Simulation summary

Calculations on SnGeSe₂ (space group #160) with DFT-HSE06 yield a theoretical minimum direct band gap of 0.52 eV, a ρ of 5.66 g/cc and an energy relative to the most stable decomposition products of 73 meV/atom.
Calculations on ScVO3 (space group Pnma) with r2SCAN+U yield a cell volume per atom of 10.3 Å³/atom.
With DFT-r2SCAN, we obtain for 6H-aluminum arsenide a modulus of rigidity (G) of 45 GPa and a modulus of elasticity of 112 GPa. In the lab, AlAs (F-43m) shows a shear modulus of 42.4 GPa and a Young's modulus of 116 GPa.
Calculations on Mg₃GeSbN₅ (space group #4) with Meep, on r2SCAN+rVV10 with the gap of HSE06 yield a wire grid polarizer contrast ratio at 193 nm of 26.7 dB and a transmittance of the wire-grid polariser at a wavelength of 193 nm of 26 %.
With DFT-r2SCAN, we obtain for LiCu₂O₃ (space group #12) an E_f of -1.08 eV per atom.
With DFT-r2SCAN, we obtain for AgIr3O8 (space group C2/m) a ρ of 10.20 g/cc, an energy relative to the most stable decomposition products of 24 meV/atom, a cohesive energy per atom of 4.64 eV per atom and an electronic density of states at the Fermi level N(EF) of 0.43 per eV per atom.
Calculations on BeTa₂SiO₈ (space group #119) with DFT-HSE06 yield a theoretical energy gap of 4.72 eV.
With DFT-r2SCAN, we obtain for Mn2FeB4 (space group Immm) a maximum atomic magnetic moment μ_max of 2.48 Bohr magnetons, a saturation magnetic polarisation Js of 1.48 T, an absolute DOS spin polarization at EF of 13 % and an E(lowest non-FM order) − E(FM) of 76 meV per magnetic atom.
With r2SCAN+rVV10, we obtain for the (102) PbS₅ surface (space group #11) a surface energy of 0.22 J m-2.
Calculations on Co₃RuB₅ (space group #141) (gap: HSE06, wavelength: 248, period: 100, width: 30, height: 150) with r2SCAN, with independent particles yield a n_film(248 nm) of 2.54 and an extinction coefficient k of the film at 248 nm of 1.82.
Calculations on TiNbS₄ (space group #10) (start: PBEsol) with G0W0 from PBEsol yield a G0W0/PBEsol hot-electron lifetime at 2 eV of 1.8 fs, an electron IMFP at 2 eV from PBEsol-based G0W0 of 0.3 nm, a τh at 2 eV (G₀W₀, PBEsol starting point) of 5.6 fs, a hot-hole inelastic scattering length at 2 eV by G0W0 starting from PBEsol of 2.6 nm and an electron IMFP at 5 eV from PBEsol-based G0W0 of 0.5 nm.
With r2SCANh, we obtain for CaAu₂O₄ (space group #88) a high-frequency relative permittivity of 5.71, a lowest zone-center optical phonon frequency of 109 cm⁻¹ and a top of the phonon spectrum at Γ with the LO–TO correction applied of 703 cm⁻¹.
Calculations on Tm2Te3 (space group Fddd) with r2SCAN+rVV10 yield a modulus of rigidity (G) of 26 GPa and a modulus of elasticity of 64 GPa.
With r2SCAN+rVV10, we obtain for Sr₃InAs₃ (space group #62) a cell volume per atom of 29.2 Å³/atom.
With DFT-r2SCAN, we obtain for the (001) CuGaGeSiAsP₃ surface (space group #1) (remark: may be polar) a surface energy of 1.04 J m-2.
With DD-RSH-CAM with spin-orbit coupling, we obtain for LiCaCuSiS4 (space group Pc) a theoretical difference between the lowest direct and fundamental band gaps (E_dir − Eg) in DD-RSH-CAM of 0.00 eV.
With r2SCAN+rVV10, we obtain for BiSeCl (space group Pnma) an E_f of -0.81 eV per atom.
With r2SCAN+rVV10, we obtain for the (001) Cd₅Si₂As₆ surface (space group #19) an ionization potential (IP) of 4.61 eV.
Calculations on Mg₂PtAuSnSb (space group #160) with r2SCAN+rVV10 yield a total magnetic moment per atom of 0.00 μB per atom.
With DFT-HSE06, we obtain for Mg₃ZnO₄ (space group #221) a theoretical energy gap of 4.21 eV.
With r2SCAN+rVV10, we obtain for the (100) surface of defect chalcopyrite ZnGa2Te4 (space group I-4) a surface energy of 0.55 J m-2.
Calculations on SrBi₄Ta₂O₁₁Te (space group #26) with r2SCAN with the gap of HSE06, with independent particles yield an extinction coefficient k of the film at 248 nm of 1.48 and a n_film(248 nm) of 2.70.
With G0W0 from r2SCAN, we obtain for NaPd3H (space group Amm2) a τe at 2 eV (G₀W₀) of 7.2 fs, an electron inelastic mean free path λ at 2 eV in the G0W0 approximation of 6.4 nm, an electron inelastic mean free path λ at 5 eV in the G0W0 approximation of 1.7 nm, a quasihole lifetime at 2 eV from one-shot GW of 2.5 fs and a G0W0 hole inelastic mean free path at 2 eV of 0.6 nm.
Calculations on lanthanum nitride (space group #160) with HSE06 with spin-orbit coupling where it matters, at 300 K yield a HSE06 density-of-states hole mass mdh of 1.67 m₀.